Computed values

When an F atom (bonded to Hf of the surface; one of 2 alike) of reacted NF3 (split into NO (with O from the slab, with no bond to the surface) and 3 × F (on Hf)) on a-HfO2 with F coverage of 6.7 nm⁻² (adsorbed at an areal density of 0.84/nm²) is calculated with r²SCAN on r²SCAN+rVV10 geometries (remark: one small patch, and a learned potential made the glass; the surface is metastable, as it has a lower form; other products may be lower), the initial-state Bader charge of F (no core hole) is -0.69 e, the final-state Bader charge of F, including the core-hole charge is 0.01 e, the Bader electrons gained by the adsorbate upon core-hole creation (overestimates the charge transfer) is 0.29 and the range of initial-state F 1s core-level shifts among like atoms (max − min) is 0.30 eV.